Computed values

Compound & System & Method & Remark & Result \\
\hline
non-crystalline In-Ga oxide of metal composition In:Ga = 2:1 & In atom (bonded to 5 O at 2.04 to 2.19 Å), defect-free, quenched sample 6 & LAK on r²SCAN geometries & such values missed their lab check, which had only other elements; a learned potential made the glass & ¹¹⁵In C_Q -228 MHz \\
non-crystalline In-Ga oxide of metal composition In:Ga = 3:1 & In atom (bonded to 5 O; to 6 O without the defect; 2.26 Å from the defect) at an O vacancy (charge +2; the missing O was bonded to 2 In and 1 Ga; nearest metals In at 2.3 Å, Ga at 2.3 Å, In at 2.4 Å, Ga at 3.2 Å and In at 3.4 Å) & r²SCAN & such values missed their lab check, which had only other elements; a learned potential made the glass; includes a lasting rearrangement of the glass & ¹¹⁵In C_Q 313 MHz; asymmetry parameter of the nuclear quadrupole interaction 0.68 \\
amorphous 2:1:3 indium-gallium-zinc oxide & In atom (bonded to 6 O; to 5 O without the defect; 2.67 Å from the defect) at interstitial H (charge +1; as a hydroxyl; nearest metals Zn at 2.4 Å, In at 2.5 Å, Zn at 2.7 Å, In at 2.7 Å and Ga at 3.0 Å) & LAK on r²SCAN geometries & such values missed their lab check, which had only other elements; a learned potential made the glass; includes a lasting rearrangement of the glass & ¹¹⁵In C_Q -263 MHz \\
amorphous 2:1:2 indium-gallium-zinc oxide & In atom (bonded to 5 O; 3.99 Å from the defect) at an O vacancy (charge +2; the missing O was bonded to 1 In and 3 Zn; nearest metals Zn at 1.9 Å, Zn at 2.4 Å, Zn at 2.4 Å, In at 2.6 Å and Zn at 3.1 Å) & r²SCAN & such values missed their lab check, which had only other elements; a learned potential made the glass & ¹¹⁵In C_Q 372 MHz; asymmetry parameter of the nuclear quadrupole interaction 0.68 \\